Calculated properties

| Formula | Symmetry | Case | Functional | Frequency below which heat is carried in 100 nm grains (50%) [cm-1] | Frequency below which heat is carried in 100 nm grains (90%) [cm-1] |
|---|---|---|---|---|---|
| CrSn(PO4)2 | P21/m | at 300 K | r2SCAN+U | 66 | 172 |
| chalcopyrite BeSiN2 | - | at 600 kelvin | r2SCAN meta-GGA | 280 | 560 |
| rhombohedral YZnAsO | R-3m | at 300 kelvin | r2SCAN meta-GGA | 70 | 154 |
| rhombohedral GaSb3(PO4)6 | R3 | at 600 kelvin | r2SCAN meta-GGA | 59 | 256 |
| monoclinic Cu2BS3 | Cc | at 300 kelvin | r2SCAN meta-GGA | 64 | 95 |
| YSc5N6 | C2/m | at 600 K | r2SCAN meta-GGA | 132 | 354 |
| orthorhombic cesium gadolinium silver selenide CsGd2Ag3Se5 | Cmcm | at 300 kelvin | r2SCAN+rVV10 | 29 | 71 |
| pyrochlore Sm2Tc2O7 | - | at 300 kelvin | r2SCAN meta-GGA | 71 | 247 |
| defect chalcopyrite HgIn2Te4 | I-4 | at 300 kelvin | r2SCAN+rVV10 | 26 | 55 |
| Ca3Mg2Cu2As4 | P-3m1 | at 600 K | r2SCAN meta-GGA | 75 | 140 |
| Sr4PdO6 | R-3c | at 300 K | r2SCAN meta-GGA | 80 | 219 |
| Pb8MnSi6O21 | R-3c | at 300 K | r2SCAN+U | 29 | 365 |